First-principles data

ordered LiCdP$_{0.5}$As$_{0.5}$ [R3m], at the lattice parameters of Li$_{2}$Cd$_{2}$PSb
functional: LDA
theoretical bandgap energy: 0.0 eV

NaRuF6 [R-3], +1% biaxial strain in the (0001) plane
functional: PBEsol+DMFT
theoretical bandgap energy: 2.0 eV

RuWO$_{4}$ [I4$_{1}$md]
functional: GGA-PBEsol
remark: doubtful: the gap is so narrow that the bands may be crossed or inverted
theoretical bandgap energy: 0.0 eV

PbBrI [R$\bar{3}$m], -1% biaxial strain parallel to (0001)
functional: LDA
theoretical bandgap energy: 1.8 eV

BaPtGa2 [R-3m]
functional: rev-vdW-DF2
theoretical bandgap energy: 0.0 eV

HfAg5 [P-62m]
functional: r²SCAN
theoretical bandgap energy: 0.0 eV

ordered In$_{0.5}$Ga$_{0.25}$Al$_{0.25}$As$_{0.75}$P$_{0.25}$ [Cm], +1% biaxial strain parallel to (001)
functional: HSE06
theoretical bandgap energy: 1.2 eV

ordered Ta$_{0.5}$Nb$_{1.5}$CN [P$\bar{6}$m2]
functional: LDA
theoretical bandgap energy: 0.0 eV

FeRhAl$_{2}$ [P4/mmm]
functional: HSE06
theoretical bandgap energy: 0.0 eV

FrInS$_{2}$ [C2/c]
functional: DD-RSH-CAM
theoretical bandgap energy: 4.4 eV

Cs2TaOCl5 [I4mm]
functional: RS-DDH
theoretical bandgap energy: 5.7 eV

Cd$_{3}$SnS$_{4}$ [P4/mmm], at the lattice parameters of Pb$_{3}$SnS$_{4}$
functional: HSE06
theoretical bandgap energy: 0.0 eV